Q: What does ωB97M-V/SMD//B3LYP-D4 give for the second transition state in the aqueous cleavage of the Si-O bond of SiF3-OSi(OH)3 (a cluster model of SiO2) by OH⁻ (2 further explicit waters, etchant at 1 mol/L, associative path; at this point: Si-O forms)?
A: The Si-O Wiberg bond order (bond to the leaving group) is 0.62, the intrinsic atomic orbital charge on the central Si is 1.97 e, the intrinsic atomic orbital charge on the leaving O is -1.04 e and the Si-O Wiberg bond order (forming bond) is 0.16.

Q: What does r²SCAN ΔSCF give for Cu on Ga's site next to Te on As's site in zinc-blende GaAs (F-43m) (charge -1, atom: Cu with 3 As at 2.34 Å and 1 Te at 2.56 Å, part of the defect) (remark: such values missed their lab check, which had only other elements; one k-point can split like atoms by about 0.3 eV)?
A: The core-level Cu 2p binding-energy shift (relative to Cu on Ga's site at charge -2) is 0.39 eV, the initial-state part of the Cu 2p shift (relative to Cu on Ga's site at charge -2) is 0.30 eV and the final-state (screening) part of the Cu 2p shift (relative to Cu on Ga's site at charge -2) is 0.09 eV.

Q: What does rev-vdW-DF2 give for an ordered monolayer of the aminosilane C12H29NSi (O-H* + R-SiMe2(NMe2) → O-SiMe2R* + HNMe2, R = octyl) on hydroxylated wurtzite ZnO(0001), with 5.6 bridging OH per nm² (2.77 molecules per nm², 1 per cell) (remark: this kind of calculation missed its lab check; the polar slab has an unscreened field; such tilts were far too large)?
A: The tilt of the tails from the surface normal is 59 degrees.

Task: estimate the HSE06 result for B_Ga-Be_Ga in wurtzite GaN (charge 0, spin 1/2, about Cs symmetry, nucleus: Ga with 4 N at 1.94 to 1.98 Å, 4.02 Å from the atom with the most spin, mean of 2 alike) (remark: the isotropic part lacks core polarization).
Answer: principal ⁶⁹Ga hyperfine value (smallest in size) 0.68 MHz, principal ⁶⁹Ga hyperfine value (middle in size) 1.01 MHz and principal ⁶⁹Ga hyperfine value (largest in size) 8.56 MHz

Task: estimate the HSE06 result for the P_O defect in Aurivillius-phase SrBi2Ta2O9 (Cmc21) (substitutional site 8b, coordination number 1 with Ta ligands, mean bond length at the site 1.89 Å) (remark: an unsure finite-size correction; the host's gap is unsure; not checked against measurements).
Answer: transition level above valence band (+7/-1) 3.23 eV and transition level below conduction band (+7/-1) 0.53 eV

Task: estimate the r²SCAN on HSE06 geometries result for the Ga_Ge defect in rutile GeO2 (P42/mnm) (0 charge state, S = 1/2, symmetry close to Cs).
Answer: net spin on all the Ga atoms -0.01 electrons, net spin on all the Ge atoms -0.04 electrons and net spin on all the O atoms 1.04 electrons

Q: What does PBEsol ΔSCF on r²SCAN+rVV10 geometries give for an O atom (bonded to C and Al, and to Zr of the surface) of intact adsorbed AlMe2(OiPr) on bare monoclinic ZrO2(-111) (coverage 0.75 per nm²) (remark: not checked against measurements)?
A: The core-level O 1s binding-energy shift (relative to O bonded to C and Al in gaseous AlMe2(OiPr)) is 0.04 eV.

Task: estimate the rev-vdW-DF2 result for the reaction Ni(iPr-dad)2* → Ni(iPr-dad)* + iPr-dad* on Al/Ni-terminated NiAl(110) precovered with 1.8 CH3CH(CH2)CH3 per nm² (1.64 nm² cell, iPr-dad: 1,4-diisopropyl-1,4-diazabutadiene) (remark: DFT didn't follow the whole path).
Answer: Ni-N distance in the transition state (breaking bond) 2.71 Å, magnitude of the transition state's imaginary frequency (rigid slab) 60 cm-1, net Bader charge on the adsorbate in the transition state -1.29 e and zero-point correction to the forward barrier -0.06 eV

Task: estimate the PBEsol ΔSCF on HSE06 geometries result for a Si atom (bonded to 2 O at 1.62 to 1.63 Å, 1 N at 1.73 Å and 1 Si at 2.38 Å; 1.4 Å from the defect's centre; 0.5 Å into the amorphous SiO2 from the interface) at an O vacancy (charge 0; 0.4 Å into the amorphous SiO2 from the interface) in a stack of SiO2 film on Si3N4 (remark: atoms' shifts narrowly missed their lab check; one small model of the interface; the frozen core made Si's shifts 12% too large in test molecules).
Answer: core-level Si 2p binding-energy shift (relative to the same atom without the defect) -0.49 eV, initial-state part of the Si 2p shift (relative to the same atom without the defect) -0.06 eV and final-state (screening) part of the Si 2p shift (relative to the same atom without the defect) -0.43 eV

Q: What does RPBE ΔSCF on r²SCAN+rVV10 geometries give for a surface Ti atom (bonded to 5 N, and to O of the adsorbate; 0.1 Å below the adsorbate-free surface's top heavy atom; one of 4 alike) beside the adsorbed product of the step W(CO)6 → W(CO)5* + CO* on clean TiN(100) surface (at a coverage of 0.86/nm²) (remark: its lab check passed, but had no case like this; the program warned about the relaxation's electronic state; its calibration, in a metal, may not carry over; the product may have lower forms)?
A: The core-level Ti 2p3/2 binding energy (from the Fermi level, calibrated to one measured line) is 454.95 eV.

Task: estimate the r²SCAN result for a Zn atom (bonded to 4 O; 2.43 Å from the defect) at interstitial H (charge -1; as a hydroxyl; nearest metals Zn at 2.3 Å, Zn at 2.4 Å, In at 3.0 Å, Ga at 3.0 Å and In at 3.0 Å) in a-InGaZnO4 (cooling rate 270 K/ps) (remark: not checked against measurements; a learned potential made the glass; metals trap two of the electrons, and in HSE06 such forms are almost never as stable as charge +1; without the cell's charged background, about 0.2 eV higher per unit of positive charge; with the core hole its sign may differ).
Answer: initial-state Zn 1s binding-energy shift (relative to its element's mean in the defect-free film) 0.13 eV and initial-state Zn 1s binding-energy shift (relative to the same atom without the defect) 0.03 eV

Task: estimate the LAK on r²SCAN geometries result for an O atom (bonded to 2 In and 2 Zn; 2.67 Å from the defect) at an O vacancy holding two H (charge +2; as one H on metal and a hydroxyl; the missing O was bonded to 2 In and 1 Zn; nearest metals In at 1.8 Å, Zn at 2.5 Å, Zn at 2.7 Å, In at 2.8 Å and Zn at 3.2 Å) in amorphous indium gallium zinc oxide with an atomic ratio of In:Ga:Zn = 2:1:2 (remark: such values missed their lab check; a learned potential made the glass; the structure isn't a minimum in HSE06; includes a lasting rearrangement of the glass).
Answer: quadrupole coupling C_Q of ¹⁷O 2.33 MHz

Q: What does optB88-vdW//rev-vdW-DF2 give for the reaction SiHCl3* → SiHCl2* + Cl* on Si-terminated tetragonal MoSi2(112) precovered with 12.1 O per nm² (1.24 nm² cell) (remark: the same calculation in rev-vdW-DF2 missed its lab check on clean surfaces' barriers; the surface itself rearranges; the layer has a lower arrangement that the search missed; may include a further rebuilding of the surface; the barrier may be too low, as DFT didn't follow the whole path)?
A: The activation barrier from the adsorbed reactant is 1.23 eV and the reverse activation barrier from the separately adsorbed products is 1.45 eV.

Task: estimate the rev-vdW-DF2 result for Zr in place of one Mo atom in the top plane of the Mo(100) surface (remark: this method missed its lab check on pure metals).
Answer: substitution energy (Zr taken from solid Zr, Mo returned to solid Mo) -1.33 eV and segregation energy (from the like site 4.6 Å deep, negative if this site is favored) -1.48 eV

Task: estimate the ωB97M-V/SMD//B3LYP-D4 result for Si–Ge bond scission in aqueous Si(GeH3)2(OH)-GeH3, a molecular model of SiGe, by H2O with the aid of H3PO4 (3 added explicit waters, c(etchant) = 1 mol/L, associative path instead of the lowest path located) (remark: this method missed its lab check; ωB97M-V's barriers for Ge and SiGe are far above those from measured etch rates).
Answer: Gibbs energy barrier at 25 °C (largest rise from the reactants or any minimum reached first) 101.7 kJ/mol

Q: What does r²SCAN+rVV10 give for a C atom (in CH3; bonded to 3 H, and to 3 Co of the surface; one of 3 alike) of the adsorbed product of the step AlMe* → Al* + Me* (earlier: AlMe3 monomer dissociates at its bond to Me, then the fragment gives Me to the face) on bare Co(0001) (coverage 1.19 per nm²) (remark: the product may have lower forms)?
A: The bond length C-H is 1.11 Å, the shortest bond length C-Co (to the surface) is 2.17 Å, the longest bond length C-Co (to the surface) is 2.18 Å and the height above the adsorbate-free surface's top heavy atom is 1.7 Å.

Q: What does RPBE on r²SCAN+rVV10 geometries give for a short-circuited W(110)/Hf0.5Zr0.5O2(001)/W(110) capacitor with a polar Pca2_1 film (film 8 cation planes thick, ordered alloying, bcc W at the film's in-plane lattice constant, sharp monodomain, cubic fluorite reference for P, Ru monolayer substituting the top electrode's film-side first plane, polarization pointing from the bottom interface toward the top) (remark: not checked against measurements; an electrode reconstructed)?
A: The shift of the top interface's electron barrier from the unmodified interface's is 0.43 eV.

Task: estimate the r²SCAN-D4/SMD//B3LYP-D4 result for aqueous-phase Si–O bond scission by H3PO4 + H3O⁺ in the SiO2 model cluster Si(OH)3-OSiH3 (with 3 extra water molecules treated explicitly, 1 mol L⁻¹ preassembled etchant, via an associative pathway) (remark: this method missed its lab check).
Answer: Gibbs energy of the product complex relative to the separated reactants (25 °C) 32.6 kJ/mol

Task: estimate the r²SCAN on HSE06 geometries result for Mg on Hf's site next to Ta on Hf's site in HfO2 (Pca21) (charge -2, spin 1/2, about C1 symmetry, nucleus: Hf with 7 O at 2.04 to 2.23 Å, 3.45 Å from the atom with the most spin) (remark: hardly checked against measurements for such a metal; the electron may be partly the host's own; the isotropic part lacks core polarization).
Answer: isotropic ¹⁷⁷Hf hyperfine coupling a 21.9 MHz and axial ¹⁷⁷Hf hyperfine coupling b (A∥ = a + 2b) -0.48 MHz

Q: What does PBEsol give for wurtzite ZnO with 8.33% of the anions replaced by Se (zero stress, Zn48O44Se4 supercell, lowest-energy unconstrained polarization switching path found for 48 formula units) (remark: not checked against measurements)?
A: The switching barrier is 60.0 meV per formula unit.

Task: estimate the HSE06 on r²SCAN+rVV10 geometries result for antipolar o-ZrO2 (Pbca) with Ti substituted at 12.5% of the cation sites (epitaxial constraint: polar phase (111), biaxial strain -2%, orientation of lowest energy for this phase, 1 SQS, Zr28Ti4O64) (remark: not checked against measurements).
Answer: highest filled level relative to the polar Pca21 film's (aligned at the anions) -0.12 eV and lowest empty level relative to the polar Pca21 film's (aligned at the anions) -0.14 eV

Task: estimate the optB88-vdW//rev-vdW-DF2 result for NH3* dissociation to NH2* + H* on Cl/Ir(111) with 7.8 Cl atoms/nm² (1.03 nm² of surface per periodic cell) (remark: the same calculation in rev-vdW-DF2 missed its lab check on clean surfaces' barriers; the layer rearranges into a higher form than its reference, and a lower one may exist; the search may have missed a lower arrangement of the layer).
Answer: activation barrier from the adsorbed reactant 2.03 eV, reverse activation barrier from the separately adsorbed products 0.58 eV, energy of the transition state relative to the gas-phase reactant 0.43 eV and energy of the transition state less that on the clean surface, both relative to the gas 0.37 eV

Q: What does HSE06 give for Be_Ga-In_Ga in β-Ga2O3 (C2/m) (charge 0, spin 1/2, on the Ga site with 4 O at a mean 1.84 Å and the Ga site with 6 O at a mean 2.00 Å, about C1 symmetry, nucleus: O with 1 Be at 1.61 Å and 2 Ga at 1.83 to 1.94 Å, 2.55 Å from the atom with the most spin)?
A: The principal ¹⁷O hyperfine value (smallest in size) is 1.32 MHz, the principal ¹⁷O hyperfine value (middle in size) is 1.46 MHz, the principal ¹⁷O hyperfine value (largest in size) is -26.1 MHz and the core-polarization part of the isotropic ¹⁷O hyperfine coupling is 7.55 MHz.

Q: What does r²SCAN give for an isolated 0.62 nm thick (110) slab of CoSi (P213) (12 layers, Si on both surfaces, cut plane 0.58 Å above the next Co/Si layer, 3.7 N per nm² as an ordered adlayer on the top surface) (remark: magnetic here, unlike the bulk, perhaps spuriously; functionals differ widely on its moments; the adsorbed layer is unstable against desorbing as molecules)?
A: The largest atomic magnetic moment is 1.02 μB, the lowest atomic magnetic moment (negative if opposed to the largest) is -0.09 μB and the net sum of the atomic magnetic moments (per 17-atom cell) is 3.40 μB.

Task: estimate the optB88-vdW//rev-vdW-DF2 result for the reaction Ru(PhEt)(chd)* → Ru(cyclo[C(CH2CH2)CHCHCHCHCH])(chd)* + H* on Ru(10-15) precovered with 5.9 NH per nm² (1.69 nm² cell, PhEt: ethylbenzene, chd: 1,3-cyclohexadiene) (remark: the same calculation in rev-vdW-DF2 missed its lab check on clean surfaces' barriers; a bond is so stretched that an adsorbate may be little more than its pieces; the layer rearranges into a higher form than its reference, and a lower one may exist; an adsorbate's ring lies on the surface, and has nearly left its metal; it may split as it lands; the search may have missed a lower arrangement of the layer).
Answer: activation barrier from the adsorbed reactant 1.03 eV

Task: estimate the HSE06 ΔSCF on r²SCAN+rVV10 geometries result for a C atom (in C7H6O; bonded to H and 2 C; one of 5 alike) of reacted benzaldehyde (turned into C8H9O (with CH3 from the slab, on Si)) on amorphous SiO2 with 4.1 Si-CH3 per nm² (coverage 0.69 per nm²) (remark: not checked against measurements; one small patch, and a learned potential made the glass; other products may be lower).
Answer: core-level C 1s binding-energy shift (relative to C bonded to H and 2 C in gaseous benzaldehyde, a mean over 5 such atoms) -1.60 eV

Q: What does r²SCAN give for an O atom (bonded to 2 In, 1 Ga and 1 Zn; 3.47 Å from the defect) at interstitial H (charge +1; as a hydroxyl; nearest metals Ga at 2.3 Å, In at 2.6 Å, In at 2.7 Å, In at 2.9 Å and In at 2.9 Å) in amorphous indium gallium zinc oxide with an atomic ratio of In:Ga:Zn = 2:3:1 (remark: not checked against measurements; a learned potential made the glass; without the cell's charged background, about 0.2 eV higher per unit of positive charge; with the core hole its sign may differ)?
A: The initial-state O 1s binding-energy shift (relative to its element's mean in the defect-free film) is -0.28 eV and the initial-state O 1s binding-energy shift (relative to the same atom without the defect) is 0.11 eV.

Task: estimate the RPBE//rev-vdW-DF2 result for the reaction NH3* → NH2* + H* on Ru/Si-terminated CsCl-type RuSi(110) precovered with 10.3 Si per nm² (0.97 nm² cell).
Answer: activation barrier from the adsorbed reactant 0.30 eV, reverse activation barrier from the separately adsorbed products 0.73 eV, energy of the transition state relative to the gas-phase reactant 0.10 eV and energy of the transition state less that on the clean surface, both relative to the gas -0.86 eV

Q: What does PBE0-D3(BJ) on r²SCAN+rVV10 geometries give for the reaction Y-O + NH3 → Y-NH2 + H-O of one molecule with one Y-O bond in a-Y2Si2O7 (at one typical 2.3 Å bond of the attacked YO7 unit, leaving-group O attached to 1 Si and 3 Y, its other bonds at 98°, 105° and 129° to this one) (remark: barely checked against measurements; a learned potential made the glass; other bonds change too; probably about 0.2 eV too low, to judge by coupled cluster on molecules; the search is unsure in glasses with a metal; the attacked bond doesn't fully break)?
A: The transition-state energy (relative to the free gas and the empty glass) is 2.35 eV and the activation barrier (from the molecule's lowest state beside the bond) is 2.48 eV.

Task: estimate the LAK on r²SCAN geometries result for an O atom (bonded to 2 In and 1 Zn; to 3 In and 1 Zn without the defect; 3.35 Å from the defect) at interstitial H (charge -1; as a hydroxyl; nearest metals Ga at 2.4 Å, In at 2.6 Å, In at 2.7 Å, In at 2.7 Å and In at 3.2 Å) in amorphous indium gallium zinc oxide with an atomic ratio of In:Ga:Zn = 10:1:1 (remark: such values missed their lab check; a learned potential made the glass; metals trap two of the electrons, and in HSE06 such forms are almost never as stable as charge +1; includes a lasting rearrangement of the glass).
Answer: quadrupole coupling C_Q of ¹⁷O 4.52 MHz

Q: What does PBE0-D3(BJ)/SMD//B3LYP-D4 give for the aqueous cleavage of the Si-O bond of Si(OH)3-OB(OH)3⁻ (a cluster model of borosilicate glass) by HF with HCl (3 further explicit waters, etchant at 1 mol/L, its parts already together, associative path) (remark: this method missed its lab check; the change with temperature is unreliable)?
A: The log10 of the Eyring rate per bond in s⁻¹ (80 °C, 1 mol/L of preassociated etchant) is 5.2.

Q: What does RPBE-D3//r²SCAN+rVV10 give for ZrCp(NMe2)3 adsorbed on hydroxylated bixbyite In2O3(111), with 3.4 bridging OH per nm² (coverage 0.56 × 10¹⁴ cm⁻², molecular state) (remark: not checked against measurements; a bond of the surface opens)?
A: The adsorption energy (negative if bound) is -1.04 eV.